LaAlSeS in Pm, no. 6, +1.6% biaxial strain in the (001) plane by PBEsol (remark: without LO-TO splitting) => highest-frequency Γ mode without LO–TO splitting 313 1/cm
Sb3Al3N2As4 in P3m1 by PBEsol => E_form 0.06 eV per atom
SrHfAu2Ga2 in P-6m2 by PET-OMat-S (machine-learned potential) => GH 38.08 GPa, VRH Young's modulus 97.37 GPa, elastic stiffness coefficient c11 169.1 GPa, elastic stiffness coefficient c12 74.53 GPa, elastic stiffness coefficient c13 27.93 GPa, elastic stiffness coefficient c33 100.3 GPa
NaLiCd3O4 in Cm by PBEsol => GH 18.20 GPa, VRH Young's modulus 50.20 GPa, Voigt-Reuss-Hill Poisson ratio ν_VRH 0.379, vL (polycrystal) 4.048 km s⁻¹, vt (polycrystal) 1.788 km s⁻¹
Sr2Sn in Fm-3m by PET-OMat-S (machine-learned potential) => GH 17.62 GPa, VRH Young's modulus 42.50 GPa, elastic stiffness coefficient c11 54.61 GPa, elastic stiffness coefficient c12 8.82 GPa, elastic stiffness coefficient c44 14.78 GPa, Voigt-Reuss-Hill Poisson ratio ν_VRH 0.206
Sr2PtAuN in P4/mmm, no. 123 by PBEsol => resistivity ρ at 300 K 10.4 μΩ cm
Rh2Bi2SeS in P2_1, no. 4 by PBEsol => average volume per atom 19.9 A^3/atom
Mg2CdO3 in C2/c by PBEsol => lowest zone-center optical phonon frequency (negative if imaginary) 129.8 1/cm, directionally averaged lattice thermal conductivity κL at 300 K 5.064 W/(m K), mean κ_lat of the monoisotopic crystal at T = 300 K 5.109 W/(m K)
NaLi2P in Fm-3m, no. 225 by PBEsol => static dielectric constant 15.1
BaPt3 in R-3m, no. 166 by r2SCAN+SOC (remark: doubtful) => density of electronic states g(E) within roughly 0.2 eV on either side of the Fermi level 0.485 states/eV per atom, avg. Fermi velocity vF 4.786 10⁵ m/s
Pd3PtAl8 in Pm-3m by PBEsol => B0 125 GPa
Fe3RuGa12 in Amm2, no. 38 by HSE06 => calculated band gap 0.75 eV
tilasite (CaMgAsO4F), at 4 GPa by HSE06 => calculated minimum direct energy gap 6.546 eV
BaSr2CaS4 in Cmmm by r²SCAN => hole effective mass mh* harmonically averaged over directions 0.572 m₀, ω_max(Γ) of the simulation cell 250.3 1/cm, E_mix (ref. BaSr3S4 and BaCa3S4, both Cmmm) -5.245 meV per atom
Pt3AuAl8 in Pm-3m, no. 221 by r2SCAN+rVV10 => average volume per atom 17.3 A^3/atom
CaCrMnP2 in I-4m2, no. 119, -3% biaxial strain in the (100) plane by BLYP => net magnetization 0.58 μB/atom
Sc3RuAg2 in P4/mmm, no. 123 by PET-OMat-S (machine-learned potential) => GH 38.60 GPa, VRH Young's modulus 101.6 GPa, elastic stiffness coefficient c11 150.0 GPa, elastic stiffness coefficient c12 66.02 GPa, elastic stiffness coefficient c13 70.25 GPa, elastic stiffness coefficient c33 119.7 GPa
InY4Ga3 in P4/mmm, no. 123 by LDA => average volume per atom 22.1 A^3/atom
Lu2TeH4 in R-3m, no. 166 by r²SCAN (remark: without LO-TO splitting) => highest-frequency Γ mode without LO–TO splitting 1210 1/cm
CdIn2SiAs3P in Cm, no. 8 by r²SCAN => E_form -0.30 eV per atom
Na2SrSiO4 in I-42m, no. 121 by HSE06 => calculated minimum direct energy gap 6.122 eV
Cs2AuBr in P4/mmm by LDA => hole effective mass mh* harmonically averaged over directions 0.417 m₀
SrCuSi in I4_1md, no. 109 by MS0 => density of electronic states g(E) within roughly 0.2 eV on either side of the Fermi level 0.472 states/eV per atom
Ta3WCo2 in Fmm2, no. 42, +1.5% biaxial strain in the (001) plane by r2SCAN+rVV10 => average volume per atom 15.0 A^3/atom